formula  space group  theory  remark  net moment [μB/atom]
Hf4Ta3Mo4Os  P4/mmm  DFT (r2SCAN)  -  0.0
TbNi4Au  F-43m  DFT (r2SCAN)  4f moments left out  0.2
ScSb3Te6  R-3m  HSE06+D3  -  0.0
Hg2GeSe4  P-42m  r2SCAN+rVV10  -  0.0
BiTlLiNa  P4/nmm  DFT (r2SCAN)  -  0.0
VAgO3  Pm  r2SCAN+U  -  0.0
Li2Ba3Te2F4  I4/mmm  DFT (r2SCAN)  -  0.0
SnAu11Ba  C2/m  DFT (r2SCAN)  -  0.0
H12B3P2N  Amm2  r2SCAN+rVV10  -  0.0
PdTl2As4Se6S2  Cm  r2SCAN+rVV10  -  0.0
Hf2ScN3  Immm  DFT-PBEsol  -  0.0
CuSe  P4/nmm  DFT (r2SCAN)  -  0.0
BiSnZnBa  I4/mmm  r2SCAN+rVV10  -  0.0
Sn3InSb  Cc  r2SCAN+rVV10  -  0.0
TaHg4Bi2F12  P1  r2SCAN+rVV10  -  0.0
CuSbTeSe  Pnma  hybrid DFT (HSE06)  -  0.0
Ga6ZnCdLi2As8  Pmm2  r2SCAN+rVV10  -  0.0
Ta2N  P-31m  DFT (r2SCAN)  -  0.0
YThSb2  I41/amd  r2SCAN+rVV10  -  0.0
Ru3CoB6  P3m1  DFT-PBEsol  -  0.0
AuPt2CaB  P4mm  DFT (r2SCAN)  -  0.0
ordered InTe0.5S2.5  Pnma  r2SCAN+rVV10  -  0.0
BiCa2SbO6  P21/c  DFT (r2SCAN)  -  0.0
Cd2TeO5  Cmcm  DFT (r2SCAN)  -  0.0